rev-vdW-DF2 predicts that SiCl4 adsorbed on the Si-terminated TaSi2(10-12) surface pre-covered by 17.7 Ta nm⁻² (periodic surface cell of 1.53 square nanometres) (remark: the surface itself rearranges; an adsorbed state may be short-lived; it may split as it lands; the layer has a lower arrangement that the search missed) has a shortest bond from adsorbate Cl to surface Ta of 2.60 Å and a longest Cl-Si bond length within the adsorbate of 2.15 Å.